Simulation summary

formula, symmetry, case, method, remark, result
Cu2O, Pn-3m, "N migration by the interstitial mechanism, path: the lowest for long-range travel, charge +1", DD-r2SCAN, a rival form or path lies close; the supercell may bias an open shell's anisotropy; not checked against measurements, "dE_m/dε for in-plane biaxial strain, (001) plane (ε > 0 in tension, min. over orientations) -11 meV/%; rate of change of the diffusion barrier with equibiaxial tensile strain in the (001) plane, highest value over orientations 50 meV/%; min. dE_m/dε over orientations (uniaxial stress ∥ [110], tensile ε > 0) -28 meV/%; maximum strain derivative of the migration barrier over orientations, uniaxial stress along [110] (tensile strain positive) 45 meV/%"
pre-reactive complex for gas-phase ligand exchange between Sn(C2H5)Cl3 and Zn(C2H5)2 to form Sn(C2H5)2Cl2 and Zn(C2H5)Cl, -, spin singlet, ωB97X-D3(BJ), -, "entropy minus the summed entropies of the isolated reactants, all at 1 bar and 298 K -187.3 J/(mol K); Hirshfeld partial charge summed over the first reactant's atoms 0.11 e"
bare β-Si3N4(0001), -, "surface Si atom (bonded to 3 N, and to Cl of the adsorbate; 0.3 Å below the adsorbate-free surface's top heavy atom; Si-N 1.60 to 1.77 Å, Si-adsorbate Cl 2.19 Å) beside intact adsorbed Si2Cl6, coverage 0.67 per nm²", PBEsol ΔSCF on r2SCAN+rVV10 geometries, "its lab check passed, but had no case like this; the surface is metastable, as it has a lower form; partly dissociated, with a bond stretched by over 18%; at best metastable, as a reacted form is lower", BE(Si 2p3/2) relative to E_vac of the surface prior to adsorption (single-line experimental calibration) 106.82 eV; Si 2p3/2 chemical shift referenced to the substrate's own Si 2p3/2 line 0.09 eV
sixfold-coordinated site on the α-AlF3 (01-12) surface, -, "reaction AlCl* + 2 F* → Al vacancy + AlF2Cl(g) at a top Al atom (originally bonded to 6 F), 1.92 nm² surface cell", r2SCAN+rVV10, not checked against measurements, E_des of the etch product 5.62 eV
V2N, P-31m, "Zn migration by the vacancy mechanism, on V's site, paired with a vacancy of V", optB86b-vdW on r2SCAN geometries, the same calculation in r2SCAN missed its lab check; a structure wasn't relaxed in its final electronic state, E_a for diffusion at constant c_v 2.44 eV
"SiO2(101) (α-cristobalite, 4.9 single silanols/nm²)", -, "band of the wag of CH2 bonded to C and Zn (mixed with the rock of CH3 bonded to C; one mode per cell) at the reacting site after the step O-SiMe3* + ZnEt2 → O-ZnEt* + SiMe3Et (earlier: SiMe3(NMe2) binds at O-H and loses NMe2 as HNMe2), cell area 1.6 nm²", DFT (PBEsol), not checked against measurements; the product may have lower forms, IR intensity per cell with the field normal to the surface 0.2 km/mol
amorphous 2:3:1 indium-gallium-zinc oxide, -, "O atom (bonded to 2 Ga and 1 Zn; 3.38 Å from the defect) at interstitial H (charge +1; as a hydroxyl; nearest metals Ga at 2.3 Å, In at 2.6 Å, In at 2.7 Å, In at 2.9 Å and In at 2.9 Å)", DFT (r2SCAN), such values missed their lab check; a learned potential made the glass, ¹⁷O quadrupolar coupling constant C_Q 5.44 MHz; quadrupole asymmetry parameter η 0.66
β-gallium oxide, -, "pair made of an O vacancy defect and substitutional C on the O site, q = -1, S = 1/2, at the O site with 3 Ga neighbors (avg. 1.91 Å) and the O site with 4 Ga neighbors (avg. 2.01 Å), approximately Cs symmetry", r2SCAN on HSE06 geometries, this charge is never the stable one, integrated spin density summed over all C sites 0.06 electrons; integrated spin density summed over all Ga sites 0.61 electrons; integrated spin density summed over all O sites 0.33 electrons
diamond (carbon), -, "Bi substitutional, charge state q = 0, spin S = 1/2, defect density 1×10²⁰ cm⁻³", PBEsol (partly with r2SCAN force constants) + T-matrix and Boltzmann transport, "the same calculation in r2SCAN missed its lab check; leaves out scattering by the defect's spin or reorientation; from a small supercell, whose images affect the defect strongly", lattice thermal conductivity κ_L at 200 K 385 W/m-K; lattice thermal conductivity κ_L at 400 K 381 W/m-K; lattice thermal conductivity κ_L at 600 K 359 W/m-K
monoclinic hafnium oxide, P2_1/c, "substitutional As on the O site, threefold-coordinated O site, charge state +1, As relaxed off-site into an interstitial–vacancy-like configuration, free-carrier scattering neglected, defect concentration 1×10²⁰ cm⁻³", PBEsol (partly with r2SCAN force constants) + T-matrix and Boltzmann transport, the same calculation in r2SCAN missed its lab check on dopants that give free carriers; the host's anharmonic force constants fit less well than usual, mean phonon-defect scattering rate at 1.5 THz (mass perturbation only) 0.19 ns⁻¹; mean phonon-defect scattering rate at 2 THz (mass perturbation only) 0.82 ns⁻¹; mean phonon-defect scattering rate at 3 THz (mass perturbation only) 21 ns⁻¹; mean phonon-defect scattering rate at 4 THz (mass perturbation only) 13 ns⁻¹; mean phonon-defect scattering rate at 6 THz (mass perturbation only) 26 ns⁻¹; mean phonon-defect scattering rate at 8 THz (mass perturbation only) 45 ns⁻¹
B-tantalum pentoxide, -, substitutional Ti on the Ta site, r2SCAN with HSE06 band edges, this method missed its lab check on levels, "ZPL position for electron capture by a center of charge 0 3.90 eV; relaxation energy E_rel (electron capture, initial charge 0) 1.14 eV; average phonon energy ⟨ħω⟩ for electron trapping at a defect of charge 0 54 meV; lower bound to the Huang-Rhys S factor for electron capture at a centre in charge state 0 21.1; classical CC-diagram barrier to nonradiative electron trapping by a defect of charge 0 1.67 eV; spectral width of the emission at T = 300 K (e⁻ capture, initial q = 0) 0.66 eV"
"fluorinated monoclinic ZrO2(-111), with 18.0 F per nm²", -, "etch step HF(g) → F (on 1 Zr) + H (on 1 O), with the surface's Zr-F and Zr-F formed, and O-Zr and Zr-F parted (HF splitting its H-F bond, starting over Zr and O), 1.33 nm² cell", rev-vdW-DF2//r2SCAN+rVV10, "not checked against measurements; the surface is metastable, as it has a lower form", E_ads of the reactant (negative if bound) -0.62 eV; energy of the product state with respect to the non-interacting reactants 0.18 eV
"indium zinc oxide (amorphous, 2 In per 1 Zn)", -, "In atom (neighbours O at 2.09, 2.13 and 2.15 Å; H at 2.02 Å; nearest metal Zn at 2.96 Å; 1.73 Å from the defect) with the most spin in its sphere at an O vacancy with one H 2.7 Å away (charge 0; as H on metal; the missing O was bonded to 3 In; the metals nearest to the vacant site are In at 1.7 Å, Zn at 2.4 Å, In at 2.5 Å, Zn at 2.5 Å and Zn at 3.2 Å)", DFT (r2SCAN), a learned potential made the glass; the structure isn't a minimum in HSE06; it may ionize in a larger cell; this form is never the stable one in HSE06, l = 0 component of the spin population in the atom's PAW augmentation sphere 0.106 electrons; l = 1 projected spin population in the atom's PAW augmentation sphere 0.102 electrons; d-orbital spin population in the atom's PAW sphere 0.004 electrons
"vacancy-compensated Mg-doped Pca2₁ Hf0.75Zr0.25O2, Mg on 3.12% of cation sites and vacancies on 1.56% of O sites", -, "at zero stress, single quasirandom Hf23Zr8MgO63 supercell without domain walls, tensor axes: 1 long axis, 3 along P (P = 0 in fluorite)", hybrid DFT (HSE06), not checked against measurements, "d33 -1.4 pm/V; d31 -3.9 pm/V; d32 -1.9 pm/V; d15 -3.8 pm/V; d24 5.9 pm/V; d33,f (clamped film, along c) -2.95 pm/V"
amorphous 2:1:2 indium-gallium-zinc oxide, -, "O atom (of a hydroxyl; neighbours In at 2.07 Å (which has 6 O), In at 2.17 Å (5 O); H at 0.979 Å; 0.98 Å from the defect) at interstitial H (charge +1; as a hydroxyl; nearest metals In at 2.5 Å, In at 2.5 Å, In at 2.7 Å, Zn at 3.0 Å and In at 3.3 Å)", r2SCAN ΔSCF, "a learned potential made the glass; without the cell's charged background, about 0.2 eV higher per unit of positive charge", ΔBE(O 1s) relative to the O mean in the defect-free film 1.06 eV
TaB2, P6/mmm, "Mg migration by the vacancy mechanism, on Ta's site, paired with a vacancy of Ta", DFT (r2SCAN), this method missed its lab check; the ideal crystal is unstable in this method; a structure wasn't relaxed in its final electronic state, E_a for diffusion at constant c_v 6.43 eV
near-interface oxygen vacancy in a-HfO2/a-InGaZnO4, -, "5.6 Å into the amorphous HfO2 from interface 2, total charge +2, reaction: H in the O vacancy + H on a nearby anion → the vacancy + H2", hybrid DFT (HSE06), "one path at one site in one model; the H2 is bound to the site; the end is hardly a minimum; only one step of a longer route, starting from an intermediate; not checked against measurements", "back-reaction barrier, E_b,rev 0.03 eV; E_FS − E_IS 0.19 eV"
N absorbed interstitially just under the Si-terminated ZrSi2(021) surface, -, "axes c < a < b, the most weakly bound atom of an adsorbed layer of 4.9 N atoms/nm² (3 per cell), with the others left on the surface, most stable site up to 2.58 Å deep", rev-vdW-DF2, -, lowest of the three vibrational frequencies of N (host atoms fixed) 358 cm⁻¹; wavenumber ν̃ of the second highest of three localised nitrogen vibrations in a static lattice 580 cm⁻¹; vibrational wavenumber of N in the frozen host (highest of its three modes) 629 cm⁻¹
amorphous 2:1:3 indium-gallium-zinc oxide, -, "Ga atom (with a share of the trapped electrons; neighbours O at 1.86, 1.88 and 1.94 Å; nearest metal Zn at 2.53 Å; 1.56 Å from the defect) at an O vacancy (charge 0; the missing O was bonded to 1 Ga and 3 Zn; nearest metals Ga at 1.6 Å, Zn at 1.7 Å, Zn at 1.9 Å, Zn at 2.4 Å and Zn at 3.4 Å)", LAK ΔSCF on r2SCAN geometries, not checked against measurements; a learned potential made the glass, ΔBE(Ga 2p) relative to the Ga mean in the defect-free film -0.56 eV
"Si0.5Ge0.5(100), with OH on each dimer's Si and H on its Ge, on alternate sides of the row", -, "etch step (*Ge)2(*GeH)Si(OH) + H2O(g) + H2O(g) → (*Ge)(*GeH)Si(OH)2 + *GeH + H2O(g) (H2O breaking the Si-Ge back bond, with a second H2O as the proton's relay), at the Si that starts bonded to O at 1.66, Ge at 2.39, Ge at 2.39 and Ge at 2.46 Å, whose 2.39 Å bond breaks, 1.22 nm² cell", HSE06-D3(BJ)//r2SCAN+rVV10 with a ωB97M-V cluster correction, not checked against measurements; one random arrangement of the alloy, "total adsorption energy of the two co-adsorbed reactants (negative for exothermic adsorption) -1.23 eV; energy of reaction for infinitely separated reactants and products -0.43 eV; reaction energy ΔE_r (free reactants to adsorbed products, desorption excluded) -0.92 eV; E_des of the gaseous product 0.50 eV"
"AlN(10-10), with one NH2 on each top Al and one H on each top N", -, "band of the rock of CH3 bonded to N (mixed with the rock of CH3 bonded to C; the lower in wavenumber of 2 such; 4 modes per cell) at the reacting site after the step N-H* + Hf(NEtMe)4 → N-Hf(NEtMe)3* + HNEtMe, 0.9 nm² cell", rev-vdW-DF2, not checked against measurements; the product may have lower forms, IR intensity per cell with the field normal to the surface 3.0 km/mol
gallium phosphide, -, "pair made of the H interstitial and substitutional Cd on the Ga site, charge -1, spin 1/2, about C3v symmetry, nucleus: P with 3 Ga at 2.32 to 2.33 Å and 1 Cd at 2.50 Å, 5.6 Å from the atom with the most spin, mean of 3 alike", r2SCAN on HSE06 geometries, this charge is never the stable one; the isotropic part lacks core polarization, A_iso(³¹P) 48.2 MHz; axial hyperfine parameter b of phosphorus-31 (with A∥ = a + 2b) 4.40 MHz
"Hf-site co-substituted SrHfO3 perovskite (1 Zn + 2 Ta, 8-f.u. cell)", -, "lowest-energy arrangement identified, zero stress, space group P-1", DD-PBE0 on r2SCAN+rVV10 geometries, not checked against measurements, calculated band-gap energy 4.87 eV
Ta(OH)F4 + H2O → Ta(OH)2F3 + HF (gas-phase protonolysis), -, -, ωB97X-D3(BJ), -, length of the new tantalum–oxygen bond in the first reaction product 1.89 angstrom; Mayer bond order (MBO) of the newly formed Ta–O bond in the first product 1.16; Hirshfeld charge of Ta in the first product 0.96 e; length of the newly formed H–F bond in the second product 0.93 angstrom; H–F Mayer bond order in the second product (new bond) 0.97